Simulation summary

The (110) surface of CrMn2Co (P4/mmm) (8.1 Å film) was studied in DFT (PBEsol) (remark: doubtful), where its mean NN distance equals 2.405 angstrom, its slab thickness d between the centres of the outermost atoms equals 6.056 angstrom and its closest atom–atom distance equals 2.359 angstrom.

Within r2SCAN meta-GGA, cubic RhZn(110) surface (Pm-3m) (d_slab = 10.5 Å) is found to have a mean NN distance of 2.564 angstrom, a slab thickness d between the centres of the outermost atoms of 8.527 angstrom and a closest atom–atom distance of 2.536 angstrom.

tetragonal CdSn4Se5(001) surface (I4/mmm) (d_slab = 14.7 Å) was studied in r2SCAN meta-GGA, where its mean NN distance equals 2.870 angstrom, its slab thickness d between the centres of the outermost atoms equals 11.67 angstrom and its closest atom–atom distance equals 2.840 angstrom.

cubic TaTcIrAl(110) surface (F-43m) (d_slab = 8.7 Å) was studied in r2SCAN meta-GGA, where its mean NN distance equals 2.605 angstrom, its slab thickness d between the centres of the outermost atoms equals 6.756 angstrom and its closest atom–atom distance equals 2.565 angstrom.

trigonal AgCu3Al2(11-20) surface (P3m1) (d_slab = 4.1 Å) was studied in r2SCAN meta-GGA, where its mean NN distance equals 2.476 angstrom, its slab thickness d between the centres of the outermost atoms equals 2.949 angstrom and its closest atom–atom distance equals 2.366 angstrom.

The (100) surface of SnHgS2 (P-1) (3.7 Å film) was studied in r2SCAN meta-GGA, where its mean NN distance equals 2.436 angstrom, its slab thickness d between the centres of the outermost atoms equals 2.956 angstrom and its closest atom–atom distance equals 2.402 angstrom.

Within r2SCAN meta-GGA, the (110) surface of D03 Ta3W (Fm-3m) (4.6 Å film) is found to have a mean NN distance of 2.650 angstrom, a slab thickness d between the centres of the outermost atoms of 2.308 angstrom and a closest atom–atom distance of 2.622 angstrom.

tetragonal Zr2PdGa(110) surface (P4/mmm) (d_slab = 10.7 Å) was studied in r2SCAN meta-GGA, where its mean NN distance equals 2.851 angstrom, its slab thickness d between the centres of the outermost atoms equals 8.722 angstrom and its closest atom–atom distance equals 2.797 angstrom.

A (010) slab of MoRuNi (approximately 8 Å thick, indexed in the ordered unit cell, with Ir on the outermost Ni sites) was studied in DFT (PBEsol), where its mean NN distance equals 2.556 angstrom, its thickness between the outermost atoms equals 6.379 angstrom and its minimum distance d_min from a substitution site to any atom in the rest of the slab equals 2.552 angstrom.

Within rVV10, a sheet of AsP (P2/m) (1 layer) is found to have a mean NN distance of 2.335 angstrom, a thickness between the outermost atoms of 1.461 angstrom, a lattice constant a of 3.485 angstrom and a b-axis length of 6.014 angstrom.

Within r2SCAN meta-GGA, the (101) surface of FeIn2Se4 (I-42m) (10.3 Å film) is found to have a mean NN distance of 2.462 angstrom, a slab thickness d between the centres of the outermost atoms of 9.284 angstrom and a closest atom–atom distance of 2.369 angstrom.

Within r2SCAN meta-GGA, tetragonal NiAg2Zn5(100) surface (I4/mmm) (d_slab = 10.0 Å) is found to have a mean NN distance of 2.526 angstrom, a slab thickness d between the centres of the outermost atoms of 9.203 angstrom and a closest atom–atom distance of 2.381 angstrom.

monoclinic MnNi4Ge(100) surface (C2/m) (d_slab = 3.7 Å) was studied in r2SCAN meta-GGA, where its mean NN distance equals 2.397 angstrom, its slab thickness d between the centres of the outermost atoms equals 2.364 angstrom and its closest atom–atom distance equals 2.364 angstrom.

monoclinic Ta2CoSi2(100) surface (C2/m) (d_slab = 8.4 Å) was studied in r2SCAN meta-GGA, where its mean NN distance equals 2.410 angstrom, its slab thickness d between the centres of the outermost atoms equals 7.868 angstrom and its closest atom–atom distance equals 2.171 angstrom.

Within r2SCAN meta-GGA, hexagonal BaAg2Al(10-10) surface (P6_3/mmc) (d_slab = 11.9 Å) is found to have a mean NN distance of 2.860 angstrom, a slab thickness d between the centres of the outermost atoms of 10.36 angstrom and a closest atom–atom distance of 2.654 angstrom.

Within HSE06 hybrid DFT, orthorhombic Ag2ClBr(010) surface (Fmm2) (d_slab = 11.8 Å) is found to have a mean NN distance of 2.599 angstrom, a slab thickness d between the centres of the outermost atoms of 10.64 angstrom and a closest atom–atom distance of 2.553 angstrom.

A (110) slab of Sr2Cu (about 8 Å thick, with gold in place of the outermost copper) was studied in DFT (PBEsol), where its mean NN distance equals 3.176 angstrom, its thickness between the outermost atoms equals 5.499 angstrom and its minimum distance d_min from a substitution site to any atom in the rest of the slab equals 3.080 angstrom.

Within r2SCAN meta-GGA, orthorhombic BaSrAu4(100) surface (Immm) (d_slab = 4.7 Å) is found to have a mean NN distance of 3.008 angstrom, a slab thickness d between the centres of the outermost atoms of 2.534 angstrom and a closest atom–atom distance of 2.893 angstrom.

Within r2SCAN meta-GGA, orthorhombic IrGa2O6(010) surface (Pnnm) (d_slab = 10.3 Å) is found to have a mean NN distance of 1.880 angstrom, a slab thickness d between the centres of the outermost atoms of 9.466 angstrom and a closest atom–atom distance of 1.823 angstrom.

A free-standing 2D crystal of monoclinic Ta2Te2Se (C2/m) (2L) was studied in r²SCAN+D3(BJ), where its mean NN distance equals 2.679 angstrom, its thickness between the outermost atoms equals 11.34 angstrom and its average layer spacing d_avg equals 6.949 angstrom.

monoclinic Y6P5As(010) surface (C2/m) (d_slab = 6.0 Å) was studied in r2SCAN meta-GGA, where its mean NN distance equals 2.800 angstrom, its slab thickness d between the centres of the outermost atoms equals 4.114 angstrom and its closest atom–atom distance equals 2.743 angstrom.

α-lithium magnesium nitride(110) surface (F-43m) (d_slab = 5.3 Å) was studied in HSE06 hybrid DFT, where its mean NN distance equals 2.083 angstrom, its slab thickness d between the centres of the outermost atoms equals 3.907 angstrom and its closest atom–atom distance equals 2.050 angstrom.

trigonal TlCrVI6(11-20) surface (P312) (d_slab = 7.1 Å) was studied in DFT (PBEsol), where its mean NN distance equals 2.719 angstrom, its slab thickness d between the centres of the outermost atoms equals 6.005 angstrom and its closest atom–atom distance equals 2.622 angstrom.

monoclinic NdY3S6(010) surface (P2_1/m) (d_slab = 3.9 Å) was studied in DFT (PBEsol), where its mean NN distance equals 2.592 angstrom, its slab thickness d between the centres of the outermost atoms equals 3.787 angstrom and its closest atom–atom distance equals 2.553 angstrom.